Crystal	Symmetry	System	Functional	Remark	Result	measured
FeAs2	I4/mcm	-	HISS	-	calculated E_g 0.00 eV	FeAs2 (marcasite/loellingite type, Pnnm): band gap 0.2 eV (300 to 550 K, thermal gap, from slope Eg/2kT, resistivity vs temperature)
ZnCdSi2P3As	P1	-	HSE06	-	E_f -0.30 eV/atom	-
MgZn5Te6	P3m1	-	HSE06	-	calculated lowest direct band-gap energy E_dir 2.245 eV	-
BiBr3	C2/m	ε_biax = +1% in the (001) plane, all other strains zero	r2SCAN+rVV10	-	calculated lowest direct band-gap energy E_dir 3.033 eV	-
Pb4SnSe3Te2	R3m	-	PET-OMAD-S (machine-learned potential)	without LO-TO splitting	highest optical phonon frequency at Γ 146 1/cm	-
TaMoRu3Rh3	P-6m2	-	r2SCAN	-	average volume per atom 14.2 Å³ per atom	-
SrCaMgTeO6	Cm	-	r2SCAN+D3(BJ)-ATM	-	average volume per atom 12.0 Å³ per atom	-
MgZnSi2Sb4	I-4	-	r2SCAN	-	average volume per atom 28.7 Å³ per atom	-